* orthorhombic BaCaZn₄As₄ (space group No. 65): DFT (PBEsol) reflectance at 589 nm 49.49 %, refractive index at 589 nm 5.088, extinction coefficient at 589 nm 1.798, refractive index at 193 nm 0.891, extinction coefficient at 193 nm 2.297
* tetragonal LaNiCoSn₂ (space group No. 129): PBEsol+DMFT largest lasting moment of a d shell in the paramagnet 0.581 μB, largest instantaneous moment of a d shell 1.499 μB, mass enhancement of the quasiparticles 1.738
* tetragonal Ir₆SnGe (space group No. 125): vdW-DF-C09 (remark: doubtful: it includes the strain energy of another functional's geometry) formation energy 0.02 eV/atom
* orthorhombic Pt₈Cu₃AgGa₄ (space group No. 71), at 2.5 GPa: CHGNet 0.3.0 (machine-learned potential) volume 14.5 Å³/atom
* SrGaSiH (space group P3m1), +2.4% biaxial strain in the (10-10) plane: r2SCAN meta-GGA (remark: without LO-TO splitting) highest zone-center phonon frequency 1139 cm-1
* tetragonal Ta₃Ni₄ (space group No. 139): PET-OMat-S (machine-learned potential) shear modulus (Hill average) 71.97 GPa, Young's modulus (Hill average) 193.3 GPa, elastic constant C11 263.3 GPa, elastic constant C12 218.4 GPa, elastic constant C13 134.6 GPa, elastic constant C33 345.4 GPa
* monoclinic C₆Br₆ (space group No. 14), (100) plane strained biaxially by +1.5%, remaining dimensions unchanged: rVV10 hole mass (harmonic mean over directions) 1.934 m_e
* tetragonal V₅W₃Pd₄ (space group No. 107), I4mm configuration, 67% heteroatomic pairs: HISS (remark: doubtful: it includes the strain energy of another functional's geometry) energy relative to the I4mm order with 50% unlike pairs -45.33 meV/atom
* trigonal BaFePtO₆ (space group No. 163), ferromagnetically ordered: r2SCAN meta-GGA net magnetic moment 0.23 μB/atom
* triclinic C₈H₆BrN₃O₂ (space group No. 2): DFT-LDA computed band gap 2.79 eV
* tetragonal InSnAs (space group No. 107): HSE06 hybrid DFT (remark: doubtful: it includes the strain energy of another functional's geometry) formation energy 0.11 eV/atom
* rhombohedral V₂Fe₂Co₃ (space group No. 160), lattice parameters set to Mn₂Fe₂Co₃ values: r2SCAN meta-GGA density of states within about 0.2 eV of the Fermi level 0.970 states/eV per atom, spin polarisation near the Fermi level -19.91 %, largest spin moment on one atom 2.995 μB
* tetragonal dicobalt boride (space group No. 140), ε = +1% along [110], all other strain components zero: PBEsol+DMFT computed band gap 0.00 eV; vs observed: unstrained Co2B (I4/mcm): band gap = 0 eV (a metal, no gap)
* monoclinic C₆H₃F₃ (space group No. 15), at 4.5 GPa: HSE12 computed band gap 5.58 eV
* L10 MnGa (space group P4/mmm), +3% uniaxial strain along [110]: OFR2 (remark: not the ground state) net magnetic moment 0.00 μB/atom
* orthorhombic Mg₃Y₂Co₂ (space group No. 65), +3.6% shear deformation between [100] and [010]: HSE06 hybrid DFT computed band gap 0.00 eV